DFT results

FeS2I [C2/m], (001)-plane biaxial strain: +4.5%, cell clamped out of plane
functional: DFT-PBEsol
density of states within about 0.4 eV of the Fermi energy: 0.904 states/eV per atom
largest local magnetic moment (spin contribution): 0.705 μ_B
direction-averaged in-plane stress σip (positive for tension): 7.099 GPa

tungsten iridium oxide WIrO4 [Cmmm], biaxial ε∥ = +1%, (100) plane
functional: PET-OMAD-S (machine-learned potential)
atomic volume: 11.1 Å³/atom

zirconium nitride Zr3N4 [Pnma]
functional: GAM
E_form: -0.92 eV/atom

La6C2BiSb [Fm-3m]
functional: WC
calculated band-gap energy: 0.00 eV